Computed values

According to r2SCAN meta-GGA, Mg2AlO2(BO3) (space group #10) has a crystal density of 3.43 g/cm^3, a signed distance to the hull of all other phases (positive above) of 9 meV per atom and a cohesion energy of 6.06 eV/atom.

According to DFT (PBE), Zr3Ta2Si3 (space group #193) has a crystal density of 8.33 g/cm^3, a cohesion energy of 6.85 eV/atom and a D(EF) of 0.60 per eV per atom.